DFT (PBE) run on iron digermanide [Fmmm], shear strain of +1.5% between the [100] and [001] directions finished: near-Fermi-level density of states (DOS, window half-width ≈ 0.4 eV) = 0.450 states/eV per atom, maximum spin magnetic moment on a single atom = 1.275 Bohr magnetons; vs experiment: unstrained FeGe2 (I4/mcm): ordered moment 1 μB (for Fe, 4.2 K, approximate)
DFT (PBEsol) run on Pt2Ge3 [Pnma], +0.8% uniaxial deformation along [001] finished: near-Fermi-level density of states (DOS, window half-width ≈ 0.4 eV) = 0.259 states/eV per atom, strain energy per atom = 0.567 meV per atom, uniaxial stress (tension positive) = 1.247 GPa
DFT-LDA run on thorium dodecaboride [Fm-3m] finished: near-Fermi-level density of states (DOS, window half-width ≈ 0.4 eV) = 0.129 states/eV per atom
DFT (PBEsol) run on MoCu5 [R-3c], (0001) in-plane biaxial strain of +3%, no out-of-plane cell relaxation finished: near-Fermi-level density of states (DOS, window half-width ≈ 0.4 eV) = 0.820 states/eV per atom, strain energy per atom = 29.02 meV per atom, ⟨σ∥⟩ (tension positive) = 11.37 GPa
PBE+D3(BJ) run on W2MoReSe8 [Pm], -2.4% uniaxial deformation along [100] finished: near-Fermi-level density of states (DOS, window half-width ≈ 0.4 eV) = 0.294 states/eV per atom, strain energy per atom = 6.926 meV per atom, uniaxial stress (tension positive) = -4.463 GPa
DFT (PBEsol) run on Ta5VC3N3 [Imm2] finished: near-Fermi-level density of states (DOS, window half-width ≈ 0.4 eV) = 0.339 states/eV per atom
DFT (PBEsol) run on InGaSb2 [C222], +3% shear strain between [010] and [100] finished: near-Fermi-level density of states (DOS, window half-width ≈ 0.4 eV) = 0.410 states/eV per atom, strain energy per atom = 1.502 meV per atom, shear stress τ = 0.645 GPa
DFT (PBE) run on ZnMnSeTe [Pm] finished: near-Fermi-level density of states (DOS, window half-width ≈ 0.4 eV) = 0.359 states/eV per atom, maximum spin magnetic moment on a single atom = 4.404 Bohr magnetons
DFT (PBE) run on Si2CGe [P3m1], +1% biaxial strain in the (0001) plane, other dimensions held finished: near-Fermi-level density of states (DOS, window half-width ≈ 0.4 eV) = 0.219 states/eV per atom
DFT (PBEsol) run on MoNb3O8 [Cm], 6 GPa finished: near-Fermi-level density of states (DOS, window half-width ≈ 0.4 eV) = 0.206 states/eV per atom
PBEsol+U run on spinel LiTi2O4, (001) in-plane biaxial strain of +4.5%, no out-of-plane cell relaxation finished: near-Fermi-level density of states (DOS, window half-width ≈ 0.4 eV) = 0.334 states/eV per atom
rVV10 run on ordered TaMoSe0.5Te3.5 [Pm], under biaxial strain of +1.5% in the (001) plane finished: near-Fermi-level density of states (DOS, window half-width ≈ 0.4 eV) = 0.494 states/eV per atom, strain energy per atom = 4.668 meV per atom, ⟨σ∥⟩ (tension positive) = 1.920 GPa
LAK run on HgBa2Ca2Pd3O8 [P4/mmm] (remark: doubtful) finished: near-Fermi-level density of states (DOS, window half-width ≈ 0.4 eV) = 0.173 states/eV per atom
DFT (PBEsol) run on Ta4Nb4SiCN4 [C222], under biaxial strain of -1.5% in the (001) plane finished: near-Fermi-level density of states (DOS, window half-width ≈ 0.4 eV) = 0.408 states/eV per atom, strain energy per atom = 9.000 meV per atom, ⟨σ∥⟩ (tension positive) = -7.695 GPa
DFT (PBEsol) run on ordered Zr0.25Ti0.75Si [Pm], under biaxial strain of +2% in the (100) plane finished: near-Fermi-level density of states (DOS, window half-width ≈ 0.4 eV) = 0.408 states/eV per atom, strain energy per atom = 11.23 meV per atom, ⟨σ∥⟩ (tension positive) = 5.923 GPa
r²SCAN+D3(BJ) run on TiPt3SSe7 [Pm], +2.4% uniaxial deformation along [010] finished: near-Fermi-level density of states (DOS, window half-width ≈ 0.4 eV) = 0.183 states/eV per atom, strain energy per atom = 4.776 meV per atom, uniaxial stress (tension positive) = 2.948 GPa
DFT (PBE) run on ordered Sn0.25Ge0.75 [C2/m] finished: near-Fermi-level density of states (DOS, window half-width ≈ 0.4 eV) = 0.076 states/eV per atom, total energy with respect to the P-4m2-ordered phase = -4.185 meV per atom
LAK run on ordered Hf0.5Ti0.5NbO4 [Cmm2], under biaxial strain of +4.5% in the (010) plane (remark: doubtful: the average over energy may be far from the value at the Fermi level itself, and can even change the other way) finished: near-Fermi-level density of states (DOS, window half-width ≈ 0.4 eV) = 0.287 states/eV per atom
DFT (PBEsol) run on Ti2TaRu3 [Cmmm], shear strain of +0.75% between the [001] and [100] directions (remark: doubtful) finished: near-Fermi-level density of states (DOS, window half-width ≈ 0.4 eV) = 0.578 states/eV per atom
WC run on TiVO4 [P-421m], -3% uniaxial deformation along [001] finished: near-Fermi-level density of states (DOS, window half-width ≈ 0.4 eV) = 0.376 states/eV per atom, spin polarisation of the electronic states near the Fermi level = 79.16 %, maximum spin magnetic moment on a single atom = 0.846 Bohr magnetons
PBE+D3(BJ) run on W3NbS4Te4 [Pm], under biaxial strain of -1.2% in the (010) plane finished: near-Fermi-level density of states (DOS, window half-width ≈ 0.4 eV) = 0.340 states/eV per atom, strain energy per atom = 1.823 meV per atom, ⟨σ∥⟩ (tension positive) = -1.283 GPa
WC run on Zr5TiN6 [P-3m1] finished: near-Fermi-level density of states (DOS, window half-width ≈ 0.4 eV) = 0.339 states/eV per atom
DFT (PBEsol) run on BiO2 [P42/mnm], started as Imma finished: near-Fermi-level density of states (DOS, window half-width ≈ 0.4 eV) = 0.362 states/eV per atom, total energy relative to the CaF₂-type structure = -51.75 meV per atom
r2SCAN meta-GGA run on NbSnSi4Ge6 [C222] (remark: doubtful) finished: near-Fermi-level density of states (DOS, window half-width ≈ 0.4 eV) = 0.280 states/eV per atom